WZrS2Se2 in P3m1, on the lattice of WVS2Se2
functional: r2SCAN+D3(BJ)
lowest optical phonon at the zone centre (negative if imaginary): 26.88 cm⁻¹

TiMo2Ru in F-43m, at 9 GPa
functional: HSE
lowest optical phonon at the zone centre (negative if imaginary): 211.2 cm⁻¹

orthorhombic Mo2RhCu in #47
functional: PET-MAD-S 1.6 (machine-learned potential)
lowest optical phonon at the zone centre (negative if imaginary): 92.40 cm⁻¹

rhombohedral AuBiTe2 in #166, at the lattice parameters of InBiTe2
functional: GGA-PBEsol
lowest optical phonon at the zone centre (negative if imaginary): -30.14 cm⁻¹

tetragonal Ni2Al3 in #139
functional: GGA-PBEsol
lowest optical phonon at the zone centre (negative if imaginary): 146.4 cm⁻¹

orthorhombic MoW3 in #71
functional: EAM (force field)
lowest optical phonon at the zone centre (negative if imaginary): 136.3 cm⁻¹

orthorhombic InGaAl2Sb4 in #38
functional: PET-MAD-S 1.6 (machine-learned potential)
lowest optical phonon at the zone centre (negative if imaginary): 33.15 cm⁻¹
mean lattice thermal conductivity at 300 K: 15.86 W/(m K)
mean lattice thermal conductivity at 300 K with a single isotope of each element: 16.01 W/(m K)

Nb6C2ON3 in Cm, +2.4% biaxial strain in the (001) plane, other dimensions held
functional: r²SCAN
lowest optical phonon at the zone centre (negative if imaginary): 173.9 cm⁻¹

monoclinic Sn2PtS4Se2 in #12, (100) plane strained biaxially by +0.5%
functional: rVV10
lowest optical phonon at the zone centre (negative if imaginary): 51.38 cm⁻¹

monoclinic Ba2LaNbO6 in #12, -1% axial strain in the [010] direction
functional: GGA-PBEsol
lowest optical phonon at the zone centre (negative if imaginary): 70.54 cm⁻¹
mean electronic relative permittivity: 4.945
long-wavelength refractive index (mean over directions): 2.224

NbIr3 in Pm-3m, +1% uniaxial strain along [111]
functional: r²SCAN
lowest optical phonon at the zone centre (negative if imaginary): 131.5 cm⁻¹

tetragonal Nb2WMo in #99
functional: PET-MAD-S 1.6 (machine-learned potential)
lowest optical phonon at the zone centre (negative if imaginary): 113.7 cm⁻¹

orthorhombic Ga2Al2N3Sb in #35
functional: GGA-PBEsol
lowest optical phonon at the zone centre (negative if imaginary): 94.71 cm⁻¹

HfZrInGa in P4mm
functional: GGA-PBEsol
lowest optical phonon at the zone centre (negative if imaginary): 88.92 cm⁻¹
resistivity from phonons at 300 K (in the basal plane): 16.14 μΩ cm
resistivity from phonons at 300 K (along c): 58.91 μΩ cm
electron-phonon coupling constant λ: 0.431
electrons' mean free path at 300 K: 6.494 nm

orthorhombic In5PAs2Sb2 in #44, +3.6% [100]/[001] shear strain
functional: r²SCAN
lowest optical phonon at the zone centre (negative if imaginary): 40.06 cm⁻¹

tetragonal Mn2P (dimanganese phosphide) in #140
functional: GGA-PBEsol
lowest optical phonon at the zone centre (negative if imaginary): 197.0 cm⁻¹